Simulation summary

interstitial H near the interface of Al2O3 on GaN(0001), 5.1 Å into the GaN from interface 2, the N face, (000-1), of GaN against Al2O3, bonded to 1 N at charge +1, bonded to 3 Ga at charge -1; DFT-r2SCAN (remark: one site in one model; one charge is only metastable; the same calculation in HSE06 missed its lab check); transition level above valence band of GaN (+1/0): 3.09 eV